Computed values

Task: estimate the optB88-vdW//r2SCAN+rVV10 result for the reaction C8H17S* + H2O → OctSH + OH* at a full inhibitor layer of 1-octanethiol (bound by OctSH + OH* → C8H17S* + H2O; 4.2 per nm²) on amorphous HfO2 with 6.7 OH/nm² (in-plane cell area 1.19 nm²) (remark: r2SCAN+rVV10 missed its lab check on layers' densities and losses; one patch of a glass that a learned potential made).
Answer: activation barrier (from the adsorbed state) 0.84 eV, transition-state energy (relative to the separated reactants) -0.22 eV, reaction energy (from the separated reactants to the adsorbed products) -1.39 eV, reaction energy (from the separated reactants to the separated products) 0.69 eV and desorption energy of the gaseous product 2.08 eV

Q: What does transition-state theory on r2SCAN+rVV10 give for tetrakis(tert-butoxo)hafnium adsorbed on O-terminated TiN(111) with 1 ML O on the sites of the next N layer and H on 1/3 of the O atoms (in-plane cell area 1.62 nm²) (remark: not checked against measurements; a lower, reacted state exists)?
A: The Arrhenius activation energy of molecular desorption (250 °C) is 1.68 eV, the log10 of the prefactor of molecular desorption in s⁻¹ (250 °C) is 26.2, the log10 of the rate constant of molecular desorption in s⁻¹ (150 °C) is 6.3, the log10 of the rate constant of molecular desorption in s⁻¹ (250 °C) is 10.1 and the log10 of the rate constant of molecular desorption in s⁻¹ (350 °C) is 12.7.

Q: What does rev-vdW-DF2//r2SCAN+rVV10 give for the reaction Ru(EtCp)2 → C14H17Ru* + H* (by C-H scission; Ru(EtCp)2 = bis(ethylcyclopentadienyl)ruthenium) at a full inhibitor layer of butanethiol (bound by BuSH → C4H9S* + ½ H2; 6.1 per nm²), less one molecule per cell, on clean (110) surface of tungsten (in-plane cell area 1.48 nm²) (remark: not checked against measurements; an unconfirmed saddle; the reference layer relaxed to a lower form)?
A: The transition-state energy (relative to the separated reactants) is 1.19 eV, the activation barrier (from the adsorbed state) is 1.72 eV and the shift of the transition-state energy by the inhibitor (inhibited less uninhibited surface, each at its best site) is 4.64 eV.

Task: estimate the r2SCAN+rVV10 result for H2O adsorbed on a full inhibitor layer of methanesulfonic acid (bound by MeSO3H → CH3SO3* + ½ H2; 5.7 per nm²) on clean (0001) surface of ruthenium (in-plane cell area 1.57 nm²) (remark: this method missed its lab check on layers' densities and losses; the reference surface relaxed to a lower form).
Answer: molecular adsorption energy (negative if bound) -0.53 eV

Task: estimate the transition-state theory on HSE06-D3(BJ)//r2SCAN+rVV10 result for the reaction C6H6O3P* + H* → PhPO3H2 at a full inhibitor layer of phenylphosphonic acid (bound by PhPO3H2 + OH* → PC6H6O3* + H2O; 3.4 per nm²) on amorphous SiO2 with 4.1 OH/nm² (in-plane cell area 1.45 nm²) (remark: r2SCAN+rVV10 missed its lab check on layers' densities and losses; one patch of a glass that a learned potential made; the slab has a lower form).
Answer: Arrhenius activation energy of desorption of the gaseous product (250 °C) 1.39 eV and log10 of the rate constant of desorption of the gaseous product in s⁻¹ (250 °C) 5.8

Q: What does transition-state theory on rev-vdW-DF2//r2SCAN+rVV10 give for bis(ethylcyclopentadienyl)ruthenium adsorbed on a full inhibitor layer of (dimethylamino)dimethyl(octyl)silane (bound by SiMe2(nOct)(NMe2) → SiC12H28N* + ½ H2; 1.3 per nm²), less one molecule per cell, on clean (111) surface of copper (10 Pa gas pressure, 1.48 nm² cell) (remark: not checked against measurements; with estimated vibrations)?
A: The log10 of the equilibrium fractional coverage by the intact molecule, ignoring reactions (250 °C) is -3.6.